| compound | symmetry | functional | remark | formation energy [eV per atom] |
|---|---|---|---|---|
| Cd1 Cs1 F6 Sc1 | P312 | DFT-HSE06 | doubtful: it includes the strain energy of another functional's geometry | -3.30 |
| Cd3 S4 Se2 Sn3 | C2/m | DFT-HSE06 | - | -0.46 |
| Au1 Co1 Mg1 Ta1 | P4mm | r2SCAN+rVV10 | doubtful: it includes the strain energy of another functional's geometry | -0.11 |
| Al1 Ta6 W5 | Immm | DFT-r2SCAN | - | -0.12 |
| B2Al4P3Sb3 | P-4m2 | LAK | doubtful: it includes the strain energy of another functional's geometry | -0.04 |
| AuCu2Li | I-4m2 | DFT-r2SCAN | - | -0.18 |
| Au1 Ba2 P3 Pd4 | P-4m2 | SevenNet-l3i5 (machine-learned potential) | - | -0.66 |
| B7 In1 N8 | Imm2 | vdW-DF-cx | doubtful: it includes the strain energy of another functional's geometry | -0.68 |